Formula & System & Functional & Remark & Result \\
\hline
reaction cyclo[CH2CH2CHCHCH]* → CpH* + H* on Al-terminated D023-ZrAl3(110) & - & RPBE//rev-vdW-DF2 & not checked against measurements & ΔE of reaction with adsorbates at infinite separation 0.32 eV \\
the reaction H2* + Cl* → HCl* + H* on Ni-terminated δ-Ni2Si(100) (axes b < a < c) precovered with 5.7 Cl per nm² & 1.05 nm² cell & optB88-vdW//rev-vdW-DF2 & not checked against measurements; an adsorbed state may be short-lived & ΔE of reaction with adsorbates at infinite separation 0.46 eV \\
HfSi(210) surface reaction SiBr3CH3* → SiBr2CH3* + Br* (Si-terminated slab, cell edges b < c < a) & - & optB88-vdW//rev-vdW-DF2 & not checked against measurements & ΔE of reaction with adsorbates at infinite separation -2.09 eV \\
amorphous SiO2 with 4.1 OH groups per square nanometer & reaction O-H* + O-Fe(iPr-amd)* → (O)2Fe* + HiPr-amd (later ligand exchange; following O-H* + Fe(iPr-amd)2 → O-Fe(iPr-amd)* + HiPr-amd; the grafted Fe is bonded to one O of the surface; iPr-amd = N,N'-diisopropylacetamidinato), 1.45 nm² surface cell & RPBE//r²SCAN+rVV10 & not checked against measurements; one patch of a glass that a learned potential made & energy of reaction to the separated products, best of the sites examined 0.36 eV \\
Si3H8(ads) → SiH3SiH2SiH2(ads) + H(ads) on MoSi2(112) (tetragonal, Si termination, Br precoverage 6.5 nm⁻²) & surface cell area 1.24 nm² & r²SCAN+rVV10//rev-vdW-DF2 & not checked against measurements; the surface itself rearranges; the layer rearranges into a higher form than its reference, and a lower one may exist; the layer has a lower arrangement that the search missed & ΔE of reaction with adsorbates at infinite separation -0.13 eV \\
elementary step CH4* → CH3* + H* at the Al/Ru-terminated (110) surface of RuAl & - & optB88-vdW//rev-vdW-DF2 & not checked against measurements & ΔE of reaction with adsorbates at infinite separation -0.04 eV \\
otherwise adsorbate-free InN(10-10) surface & reaction NH2* → NH* + H* (decomposition of an adsorbed fragment; the group's H moves to a surface N atom that is three or more bonds from its site, and its N atom bonds to a surface In atom that is two bonds from its site) at two bonded surface atoms (In-NH2 and N-H), 1.61 nm² surface cell & rev-vdW-DF2//r²SCAN+rVV10 & not checked against measurements; the surface rearranged as it relaxed & ΔE_rxn 0.16 eV \\
the reaction SiH3CH3* → SiH2CH3* + H* on Ni/Si-terminated NiSi(111) precovered with 1.7 CH2CHCH2 per nm² & 1.16 nm² cell & optB88-vdW//rev-vdW-DF2 & not checked against measurements & ΔE of reaction with adsorbates at infinite separation -1.18 eV \\